BaSrSn2F12 (R-3m, rhombohedral) by WC (remark: doubtful: it includes the strain energy of another functional's geometry) -> enthalpy of mixing ΔH_mix from the R-3m end members BaSnF6 and SrSnF6 -1.654 meV atom⁻¹